Calculated properties

Crystal	Case	Theory	Remark	Minimum Xe ion energy to give the threshold recoil (for any lasting damage) [eV]	Minimum electron energy to give the threshold recoil (for any lasting damage) [keV]
boron nitride	recoiling B atom, hexagonal BN structure, atom with 3 N neighbours, 192 atoms at 0 K, lattice from r2SCAN+rVV10, recoil direction [-0.46 -0.54 1 -0.4] (46° from a bond), passing 1.0 Å from the N atom 1.0 Å along the path	r2SCAN molecular dynamics	not checked against measurements; from the kinematics of one head-on collision with a free atom	84.3	106